Calculated properties

amorphous InGaZnO4 cooled from the melt at 270 K/ps, O atom (bonded to 1 Ga and 2 Zn; 3.72 Å from the defect) at an O vacancy holding two H (charge +2; as one H on metal and a hydroxyl; the missing O was bonded to 2 In and 1 Ga; nearest metals Ga at 1.8 Å, In at 2.4 Å, Zn at 2.9 Å, In at 3.0 Å and In at 3.7 Å) | LAK on r2SCAN geometries (remark: such values missed their lab check; a learned potential made the glass) | quadrupole coupling C_Q of ¹⁷O 3.65 MHz
amorphous Al2O3 surface with an OH density of 7.2 nm⁻², trimethoxy(phenyl)silane adsorbed, 2.22 nm² periodic slab model | HSE06-D3(BJ)//r2SCAN+rVV10 (remark: not checked against measurements; one patch of a glass that a learned potential made; the slab has a lower form) | molecular adsorption energy (negative if bound) -1.70 eV
2H-WSe2, chromium interstitial | r2SCAN+rVV10 with HSE06 band edges (remark: a lower state may be missing; a further charge may be stable) | lowest stable charge 0.00 e
the aqueous cleavage of the Ta-O bond of TaO(OH)2-OTaO(OH)2 (a cluster model of Ta2O5) by HCl, 3 further explicit waters, etchant at 1 mol/L, its parts already together, a path on which the metal first binds the new group | ωB97M-V/SMD//B3LYP-D4 (remark: this method missed its lab check; includes the metal's uptake of water; the metal may hold too few waters; forms with a further bridge, which can be much lower, were left out) | electronic energy of the reactant complex relative to the separated reactants -159.3 kJ/mol | electronic energy of the first transition state relative to the separated reactants (Ta-Cl forms) -129.0 kJ/mol | electronic energy of the intermediate relative to the separated reactants (with the bond whole and a new group other than water on the metal) -162.0 kJ/mol | electronic energy of the product complex relative to the separated reactants -131.0 kJ/mol
atomic nitrogen on Ir(111), most favorable site, 1.7 N atoms nm⁻² | rev-vdW-DF2 | largest displacement of a host atom 0.10 Å | strain energy of the host lattice 0.24 eV
an O vacancy in a stack of amorphous HfO2 between W(110) electrodes with 6.2 more O per nm², 9.6 Å from the electrode's outer plane at interface 1, in the amorphous HfO2, at a site bonded to 3 Hf, 8.8×10¹³ per cm² | HSE06 (remark: one site in one model; only metastable here) | charge state at the electrode's Fermi level 0.00 e | number of Bader electrons that the electrode gains from the defect -0.01 | shortest distance across the vacancy, Hf-Hf 3.44 Å
aqueous conversion of [Cu(HS)(H2O)4]⁺ (square pyramidal, doublet) to [Cu(HS)(H2O)5]⁺ (octahedral, doublet), balanced by liquid water; ligand, in any protonation state: sulfide | r2SCAN-D4/SMD//B3LYP-D4 with no outer waters (remark: not checked against measurements) | standard Gibbs energy change at 25 °C 1.3 kJ/mol
gaseous LuF3, name: lutetium trifluoride | PBE0-D3(BJ)//ωB97X-D3(BJ) (remark: not checked against measurements) | vertical ionization energy 12.99 eV | adiabatic ionization energy 12.33 eV | vertical electron affinity 1.06 eV | adiabatic electron affinity 1.27 eV | anion vertical detachment energy 1.47 eV
Al(C2H5)2Cl* → Al(C2H5)Cl* + C2H5* on Al/Sc-terminated Al3Sc(111) | harmonic transition-state theory on rev-vdW-DF2 (remark: this method missed its lab check on barriers) | log10 of the forward rate constant in s⁻¹ (200 °C) 6.8 | log10 of the forward rate constant in s⁻¹ (300 °C) 7.7 | log10 of the forward rate constant in s⁻¹ (400 °C) 8.4 | log10 of the backward rate constant in s⁻¹ (300 °C, per site at unit coverages) 7.4 | log10 of the reaction probability per collision from the gas (300 °C) 0.0
the reaction AlH(CH3)2* → AlH(CH3)* + CH3* on Al/Ni-terminated NiAl(110) precovered with 12.8 Al per nm², 0.94 nm² cell | harmonic transition-state theory on rev-vdW-DF2 (remark: this method missed its lab check on clean surfaces' barriers; an adsorbed state may be short-lived; the surface itself rearranges) | log10 of the backward rate constant in s⁻¹ (300 °C, per site at unit coverages) 9.8
hydrogenated amorphous carbon with 36 atomic percent hydrogen (simulated as C96H54), one Xe atom, at the bottleneck of a single glass model, 21-ring of C atoms, centered 1.62 Å from the nearest atom of the undeformed glass, closest gas–glass pair Xe–H at 2.14 Å | r2SCAN on r2SCAN+rVV10 geometries (remark: not checked against measurements; the glass is a bond-switching model) | barrier to permeation (highest point of the easiest path through the glass, relative to the free gas) 4.68 eV | barrier to diffusion (highest point of the easiest path through the glass, relative to the lowest site) 3.06 eV
non-crystalline In-Zn oxide of metal composition In:Zn = 1:5, Zn atom (bonded to 4 O; 4.00 Å from the defect) at an O vacancy (charge 0; the missing O was bonded to 4 Zn; nearest metals Zn at 1.7 Å, Zn at 1.9 Å, Zn at 2.1 Å, Zn at 2.8 Å and Zn at 2.9 Å) | r2SCAN (remark: not checked against measurements; a learned potential made the glass; it may ionize in a larger cell; with the core hole its sign may differ) | initial-state Zn 1s binding-energy shift (relative to its element's mean in the defect-free film) -0.12 eV | initial-state Zn 1s binding-energy shift (relative to the same atom without the defect) -0.04 eV
SiHI adsorbed on Co/Si-terminated CoSi2(110) | rev-vdW-DF2 | shortest bond from adsorbate Si to surface Co 2.31 Å | shortest bond from adsorbate Si to surface Si 2.46 Å | shortest bond from adsorbate I to surface Co 2.63 Å | Si-H bond length within the adsorbate 1.50 Å | Si-I bond length within the adsorbate 2.71 Å
CaGa in Cmcm, geometry optimized at the r²SCAN level, axis convention a < c < b | LAK + Boltzmann transport with a constant mean free path (remark: not checked against measurements; the lattice has imaginary phonons at 295 K in one or more functionals) | transverse orbital magnetoresistance Δρ/ρ (averaged over three axes, with field times mean free path at 100 T nm) 0.71 % | transverse orbital magnetoresistance Δρ/ρ (averaged over three axes, with field times mean free path at 1000 T nm) 24 % | longitudinal orbital magnetoresistance Δρ/ρ (averaged over three axes, with field times mean free path at 100 T nm) 0.19 % | longitudinal orbital magnetoresistance Δρ/ρ (averaged over three axes, with field times mean free path at 1000 T nm) 5.2 %
amorphous HfO2 surface with an OH density of 6.7 nm⁻², reaction HfCl4 → HfCl3* + Cl* at a full inhibitor layer of bis(dimethylamino)dimethylsilane (bound by SiMe2(NMe2)2 + H* → SiC4H12N* + C2H7N; 1.7 per nm²), 1.19 nm² slab cell, gas phase at 10 Pa | transition-state theory on HSE06-D3(BJ)//r2SCAN+rVV10 (remark: not checked against measurements; includes a rearrangement of the surface; one patch of a glass that a learned potential made; with estimated vibrations) | log10 of the rate constant of the reaction from the adsorbed state in s⁻¹ (250 °C) 2.0
Mo_1 on clean InP(110) | r2SCAN+rVV10 (remark: this method missed its lab check on metal adatoms; the adatom is metastable, as it's lower once it enters or rearranges the surface; it lies within the top layers, so is no ordinary adatom; functionals disagree on its spin) | adsorption energy from the free atom (negative if bound) -2.732 eV
4-layer stack of H-MoTe2 in AbA BcB AbA BcB stacking, stacking written from the bottom layer up, anion sites capitalized, field D/ε0 applied normal to the layers, positive toward the top, no relaxation in the field, top vacuum referenced to bottom vacuum after subtracting the applied potential ramp | r2SCAN+rVV10 (remark: not checked against measurements) | electrostatic potential step at -2 V/nm -5092.9 mV | electrostatic potential step at -1 V/nm -2571.4 mV | electrostatic potential step at -0.4 V/nm -1059.6 mV | electrostatic potential step at 0 V/nm -51.6 mV | electrostatic potential step at 0.4 V/nm 956.4 mV | electrostatic potential step at 1 V/nm 2469.6 mV
solid Ti(C5Me5)(C5H12NO)(Me)2 (C5H12NO has SMILES CN([O-])C(C)(C)C), molecular crystal, space group P21/c, Z = 4 in the primitive cell | PBE0-D4//rev-vdW-DF2 (remark: the same calculation in rev-vdW-DF2 missed its lab check on differences between like compounds) | static sublimation energy (no vibrations) 97.1 kJ/mol | sublimation enthalpy at 298 K (estimated as the static energy minus 2RT) 92.1 kJ/mol | D4 dispersion part of the static sublimation energy 109.3 kJ/mol
Ru(0001) + (2×2)-O_hcp at θ = 1/4, reaction BuSH → SBu* + H* (by S-H scission, with the H going to the surface's O; BuSH = butanethiol), 1.01 nm² slab cell, gas phase at 10 Pa | transition-state theory on r2SCAN+rVV10 (remark: this method missed its lab check on sticking probabilities; the product can fall back, so it assumes a further step that takes 1 s) | log10 of the net rate per site in s⁻¹, ignoring competing reactions (150 °C) 4.1 | log10 of the net rate per site in s⁻¹, ignoring competing reactions (250 °C) 3.6 | log10 of the net rate per site in s⁻¹, ignoring competing reactions (350 °C) 3.1 | log10 of the net rate per site in s⁻¹, ignoring competing reactions (450 °C) 1.7
amorphous mixed oxide of indium, gallium and zinc in the atomic proportions 2:1:2, In atom (bonded to 5 O at 2.11 to 2.38 Å), defect-free, melt-quenched sample 4 | LAK on r2SCAN geometries (remark: such values missed their lab check, which had only other elements; a learned potential made the glass) | quadrupole coupling C_Q of ¹¹⁵In -207 MHz
β-Si3N4(0001) with NH2 and NH coverages of 6.0 and 6.0 nm⁻², etch step (*N)2SiF2 + HCOOH(g) → (*N)SiF2(OCHO) + *NH (HCOOH breaking the Si-N back bond; once the site has reacted with 1 HF; the site also has a dative bond to *NH2), lateral cell size: 1.50 nm² | r2SCAN+rVV10 (remark: this method missed its lab check on barriers; other bonds change too) | reverse barrier 3.21 eV
free-standing ZrO2 slab (parent phase: polar orthorhombic Pca21, orientation: (001), cation layers: 8), polarization along c, 1 F⁻ adsorbed on the positive surface and 1 O replaced by F on the negative surface per 27 Å² cell | r2SCAN+rVV10 (remark: not checked against measurements) | surface stress along the cell's 5.06 Å edge (positive if tensile) 2.04 N/m | surface stress perpendicular to the cell's 5.06 Å edge (positive if tensile) -0.33 N/m | magnitude of the shear surface stress along the cell's 5.06 Å edge 2.33 N/m
Mo(PhMe)2 adsorbed on Mo(110) | detailed balance with unit sticking on r2SCAN+rVV10//rev-vdW-DF2 (remark: the same calculation in rev-vdW-DF2 missed its lab check on binding energies) | log10 of the desorption rate constant in s⁻¹ (200 °C) -8.0 | log10 of the desorption rate constant in s⁻¹ (300 °C) -3.6 | log10 of the desorption rate constant in s⁻¹ (400 °C) -0.6
the Cu adatom on Al/Cu-terminated D513 Cu2Al3(11-20), ideal cut | PBEsol + transition-state theory with r2SCAN vibrations (remark: the same calculation in r2SCAN missed its lab check on pure metals' adatoms; this ideal face wouldn't be stable in equilibrium; the path runs obliquely to this direction) | log10 of the defect's own diffusion coefficient in cm²/s at 300 °C (across [001]) -16.6
As substituting for Si at the coincidence interface of tetragonal MoSi2(110) with β-Si3N4(0001), substituting for Si 3.4 Å from the interface plane, one solute atom per 0.53 nm², matched at 3:1 surface cells, rotated by 29.9°, Si3N4 strained by 3.1% and 2.8% | r2SCAN (remark: not checked against measurements; an idealized interface, with no sites tried inside the Si3N4) | segregation energy from a substitutional site in bulk MoSi2 (negative if bound) -0.56 eV
reaction RhCl3* → RhCl2* + Cl* on Si-terminated MnP-type RhSi(011) (axes b < a < c) precovered with 3.8 N(CH3)2 per nm², periodic surface cell of 1.58 square nanometres | r2SCAN+rVV10//rev-vdW-DF2 (remark: the same calculation in rev-vdW-DF2 missed its lab check on clean surfaces' barriers; the layer rearranges into a higher form than its reference, and a lower one may exist) | energy of the transition state relative to the gas-phase reactant -4.36 eV | energy of the transition state less that on the clean surface, both relative to the gas 0.14 eV
zinc-blende AlP, tantalum interstitial | r2SCAN with HSE06 band edges (remark: a lower state may be missing; a charge may not be stable) | highest stable charge 3 e
bare Cu(111), reaction Ru(EtCp)2 → C14H17Ru* + H* (by C-H scission; Ru(EtCp)2 = bis(ethylcyclopentadienyl)ruthenium) at a full inhibitor layer of 1,3-dimethylimidazol-2-ylidene (bound by IMe → C5H7N2* + ½ H2; 3.4 per nm²), 1.48 nm² cell | r2SCAN+rVV10 (remark: an unconfirmed saddle; the inhibitors move aside, over an unknown barrier) | Bader charge of the reacting C atom at the transition state -0.17 e | Bader charge of the reacting H atom at the transition state -0.12 e
N on O's site in amorphous In-Ga-Zn oxide (In:Ga:Zn = 2:1:3), at an O site originally bonded to Zn at 1.88 Å, Zn at 1.92 Å, In at 2.04 Å | HISS (remark: a learned potential made the glass; not checked against measurements, and a related check on crystals missed; one site in one model) | reaction energy of filling the O vacancy (negative if favourable) (from ½N2, charge 0 when empty and -1 when filled, Fermi level at the conduction band minimum) 0.70 eV | reaction energy of filling the O vacancy (negative if favourable) (from ½N2, charge +2 when empty and -1 when filled, Fermi level at the conduction band minimum) 0.00 eV
gas-phase formation of a rearranged NC4H8⁺ ion via e⁻ + AlCl2(NC4H8) → AlCl2 + NC4H8⁺ + 2e⁻, ligand: pyrrolidino | r2SCAN-D4//ωB97X-D3(BJ) (remark: not checked against measurements) | thermochemical threshold energy at 0 K 9.03 eV
Al7BN8 in Cm, substitutional carbon impurity at the nitrogen site, ordered alloy, 2a site coordinated by 1 B and 3 Al at an average distance of 1.83 Å | r2SCAN | distance from the C atom to its nearest neighbour, N (charge +3) 1.36 Å | displacement of the C atom from the lattice site (charge +3) 1.52 Å | distance from the C atom to its nearest neighbour, N (charge +2) 1.52 Å | displacement of the C atom from the lattice site (charge +2) 0.39 Å | distance from the C atom to its nearest neighbour, B (charge -1) 1.54 Å | displacement of the C atom from the lattice site (charge -1) 0.06 Å
hydroxylated hexagonal La2O3(0001), with 10.0 OH per nm², reaction O-H* + ZrCp(NMe2)3 → O-Zr(C5H5)(NMe2)2* + HNMe2 (first ligand exchange), 1.20 nm² cell | ωB97M-V//r2SCAN+rVV10 (remark: not checked against measurements) | adsorption energy before reaction (negative if bound) -1.42 eV | reaction energy (from the separated reactants to the separated products) -1.39 eV | reaction energy (from the separated reactants to the separated products, at the best site found) -2.00 eV | reaction energy (from the separated reactants to the adsorbed products, before desorption) -1.95 eV | desorption energy of the gaseous product 0.56 eV